Simulation summary

HfO2 in Pca21, vacancy of O, on the O site with 4 Hf neighbours at a mean 2.18 Å, net spin 0 μB at charge 0 and 1 μB at charge -1 | r2SCAN | configuration coordinate displacement ΔQ for the 0/-1 transition: 2.53 amu^½ Å | ΔR_max between charge states 0 and -1: 0.14 angstrom
4H-SiC in P63mc, interstitial Fe, net spin 2 μB at charge +2 and 3 μB at charge +1, in a metastable form at charge +2 | HSE06 (remark: a lower electronic state was found) | configuration coordinate displacement ΔQ for the +2/+1 transition: 1.09 amu^½ Å | ΔR_max between charge states +2 and +1: 0.09 angstrom
beta-Si3N4 in P63/m, Au on Si's site, net spin 0 μB at charge -1 and 1 μB at charge -2, in a metastable form at charge -2 | r2SCAN (remark: the spin is unsure) | configuration coordinate displacement ΔQ for the -1/-2 transition: 1.28 amu^½ Å | ΔR_max between charge states -1 and -2: 0.08 angstrom
α-quartz SiO2, P-for-O substitution, N↑ − N↓ equivalent to 1 μB at q = +4 and 0 μB at q = +3, higher-lying local minimum at q = +4 | DD-r2SCAN (remark: it has rearranged away from the named sites; one charge is never the lowest (negative U); an unsure charge correction) | configuration coordinate displacement ΔQ for the +4/+3 transition: 14.43 amu^½ Å | ΔR_max between charge states +4 and +3: 1.24 angstrom
InGaZnO4 in #10, missing O atom adjacent to a missing Zn atom, ordered cations, at the O site with nearest neighbours 2 Ga + 2 Zn (d_avg = 1.99 Å), spin moment 1 μB in the +1 charge state and 0 μB in the 0 charge state | r2SCAN (remark: one charge is never the lowest (negative U)) | configuration coordinate displacement ΔQ for the +1/0 transition: 0.98 amu^½ Å | ΔR_max between charge states +1 and 0: 0.04 angstrom
GaN, missing Ga atom, M_tot = 2 μ_B at q = -1, M_tot = 1 μ_B at q = -2 | r2SCAN | configuration coordinate displacement ΔQ for the -1/-2 transition: 1.32 amu^½ Å | ΔR_max between charge states -1 and -2: 0.08 angstrom